DFT results

* orthorhombic TiNb4VN6 (space group Pmm2): DFT (PBE) electronic density of states near the Fermi level (within about 0.4 eV) 0.526 states/eV per atom
* trigonal Si3C (space group P3m1), (0001) biaxial strain, ε = +0.8%: DFT (r2SCAN) electronic density of states near the Fermi level (within about 0.4 eV) 0.146 states/eV per atom, E_strain 1.444 meV atom⁻¹, half-trace of the in-plane stress tensor (compression negative) 1.959 GPa
* orthorhombic Ba4BiAs (space group Cmcm), +2.25% equibiaxial strain in (100), other strain components zero: WC electronic density of states near the Fermi level (within about 0.4 eV) 0.548 states/eV per atom, E_strain 9.398 meV atom⁻¹, half-trace of the in-plane stress tensor (compression negative) 1.604 GPa
* Mo5B2Si T2 phase: DFT (PBE) electronic density of states near the Fermi level (within about 0.4 eV) 0.609 states/eV per atom
* trigonal ZrNb5CN5 (space group P3m1), P = 8 GPa: DFT (r2SCAN) electronic density of states near the Fermi level (within about 0.4 eV) 0.379 states/eV per atom
* Si2GeC (space group P1): revPBE electronic density of states near the Fermi level (within about 0.4 eV) 0.065 states/eV per atom
* monoclinic HfNb2N3 (space group P2/m): revTPSS electronic density of states near the Fermi level (within about 0.4 eV) 0.406 states/eV per atom
* Zr6CN5 (space group P2/m), +3.6% uniaxial strain along [100]: SCAN electronic density of states near the Fermi level (within about 0.4 eV) 0.293 states/eV per atom